## monoclinic Ag₂CaZrO₄ [C2/m]
GGA-PBE results
calculated band gap: 2.2 eV